{"formula": "Ag2MgSiTe4", "sg": "I-4", "case": "temperature: 300", "xc": "r2SCAN+rVV10", "r2SCAN-BTE phonon thermal conductivity at 300 K, maximised over all directions [W/m-K]": 0.86, "average lattice thermal conductivity κL at 300 K without isotope scattering (Boltzmann transport equation, r2SCAN) [W/m-K]": 0.85, "proportion of heat-carrying phonon scattering due to four-phonon interactions in an r2SCAN BTE calculation at 300 K [%]": 27.7, "κ-weighted median phonon MFP (r2SCAN, BTE, 300 K) [nm]": 30.5, "BTE-calculated LTC along the a axis at 300 K using r2SCAN [W/m-K]": 0.86, "b-axis κl at T = 300 K obtained by solving the BTE with the r²SCAN functional [W/m-K]": 0.86}
{"formula": "BeCP2", "sg": "I-42d", "case": "temperature: 300", "xc": "r²SCAN", "r2SCAN-BTE phonon thermal conductivity at 300 K, maximised over all directions [W/m-K]": 145.71, "average lattice thermal conductivity κL at 300 K without isotope scattering (Boltzmann transport equation, r2SCAN) [W/m-K]": 143.20, "proportion of heat-carrying phonon scattering due to four-phonon interactions in an r2SCAN BTE calculation at 300 K [%]": 2.6, "κ-weighted median phonon MFP (r2SCAN, BTE, 300 K) [nm]": 346.4, "BTE-calculated LTC along the a axis at 300 K using r2SCAN [W/m-K]": 141.70, "b-axis κl at T = 300 K obtained by solving the BTE with the r²SCAN functional [W/m-K]": 141.70}
{"formula": "tetragonal rutile SnO2", "case": "temperature: 300", "xc": "r²SCAN", "r2SCAN-BTE phonon thermal conductivity at 300 K, maximised over all directions [W/m-K]": 59.92, "average lattice thermal conductivity κL at 300 K without isotope scattering (Boltzmann transport equation, r2SCAN) [W/m-K]": 48.77, "proportion of heat-carrying phonon scattering due to four-phonon interactions in an r2SCAN BTE calculation at 300 K [%]": 4.0, "κ-weighted median phonon MFP (r2SCAN, BTE, 300 K) [nm]": 80.3, "BTE-calculated LTC along the a axis at 300 K using r2SCAN [W/m-K]": 39.25, "b-axis κl at T = 300 K obtained by solving the BTE with the r²SCAN functional [W/m-K]": 39.25, "experiment": "thermal conductivity = 55 W/(m K) (rutile, in the basal plane)"}
{"formula": "AlSiCN", "sg": "R3m", "case": "temperature: 300, grain: 2", "xc": "r²SCAN", "r2SCAN-BTE phonon thermal conductivity at 300 K, maximised over all directions [W/m-K]": 278.24, "average lattice thermal conductivity κL at 300 K without isotope scattering (Boltzmann transport equation, r2SCAN) [W/m-K]": 268.92, "proportion of heat-carrying phonon scattering due to four-phonon interactions in an r2SCAN BTE calculation at 300 K [%]": 1.4, "κ-weighted median phonon MFP (r2SCAN, BTE, 300 K) [nm]": 232.1, "BTE-calculated LTC along the a axis at 300 K using r2SCAN [W/m-K]": 278.24, "b-axis κl at T = 300 K obtained by solving the BTE with the r²SCAN functional [W/m-K]": 278.24}
{"formula": "gold indium telluride (AuIn3Te5)", "sg": "C222", "xc": "r2SCAN+rVV10", "r2SCAN-BTE phonon thermal conductivity at 300 K, maximised over all directions [W/m-K]": 0.43}
{"formula": "β-GaN", "case": "temperature: 300, grain: 20", "xc": "r²SCAN", "r2SCAN-BTE phonon thermal conductivity at 300 K, maximised over all directions [W/m-K]": 224.04, "average lattice thermal conductivity κL at 300 K without isotope scattering (Boltzmann transport equation, r2SCAN) [W/m-K]": 323.16, "proportion of heat-carrying phonon scattering due to four-phonon interactions in an r2SCAN BTE calculation at 300 K [%]": 5.8, "κ-weighted median phonon MFP (r2SCAN, BTE, 300 K) [nm]": 288.8, "BTE-calculated LTC along the a axis at 300 K using r2SCAN [W/m-K]": 224.04, "b-axis κl at T = 300 K obtained by solving the BTE with the r²SCAN functional [W/m-K]": 224.04, "experiment": "GaN (P63mc): thermal conductivity = 2 W/(cm K) (single crystal, 1e+18 carriers per cm³, in the basal plane, 298 K, n-type, laser flash)"}
{"formula": "lanthanum nitride (LaN)", "sg": "I4mm", "case": "temperature: 300", "xc": "r²SCAN", "r2SCAN-BTE phonon thermal conductivity at 300 K, maximised over all directions [W/m-K]": 7.02, "average lattice thermal conductivity κL at 300 K without isotope scattering (Boltzmann transport equation, r2SCAN) [W/m-K]": 6.68, "proportion of heat-carrying phonon scattering due to four-phonon interactions in an r2SCAN BTE calculation at 300 K [%]": 14.0, "κ-weighted median phonon MFP (r2SCAN, BTE, 300 K) [nm]": 7.9, "BTE-calculated LTC along the a axis at 300 K using r2SCAN [W/m-K]": 7.02, "b-axis κl at T = 300 K obtained by solving the BTE with the r²SCAN functional [W/m-K]": 7.02}
{"formula": "ZB InP", "case": "temperature: 300", "xc": "r2SCAN+rVV10", "r2SCAN-BTE phonon thermal conductivity at 300 K, maximised over all directions [W/m-K]": 70.42, "average lattice thermal conductivity κL at 300 K without isotope scattering (Boltzmann transport equation, r2SCAN) [W/m-K]": 71.12, "proportion of heat-carrying phonon scattering due to four-phonon interactions in an r2SCAN BTE calculation at 300 K [%]": 34.0, "κ-weighted median phonon MFP (r2SCAN, BTE, 300 K) [nm]": 737.6, "BTE-calculated LTC along the a axis at 300 K using r2SCAN [W/m-K]": 70.42, "b-axis κl at T = 300 K obtained by solving the BTE with the r²SCAN functional [W/m-K]": 70.42, "experiment": "thermal conductivity = 0.7 W/(cm K) (zincblende, 300 K)"}